| Compound | Space group | Case | Functional | Volume [Å^3/atom] |
|---|---|---|---|---|
| Nd2FeHgGe2 | Pnma | - | DFT (PBE) | 22.0 |
| CrCo2Al | Fm-3m | biaxial ε∥ = +1.5%, (111) plane | DFT (PBEsol) | 11.4 |
| ordered PtGe0.5Si0.5 | Pmc2_1 | uniaxial [010] strain of -1.5% | MACE-MPA-0 (machine-learned potential) | 15.9 |
| In2GaAs2P5 | R3m | - | DFT (PBEsol) | 22.8 |
| Ba2ZrTiO6 | Fm-3m | uniaxial [110] strain of +1% | DFT (PBE) | 14.1 |
| K3Cl2I | P-6m2 | - | optB88-vdW | 34.6 |
| NaAgH2O2 | P21212 | +1% uniaxial strain along [100] | DFT (PBEsol) | 10.7 |
| Ni2AgCu3 | Pm | - | PET-OMat-S (machine-learned potential) | 12.4 |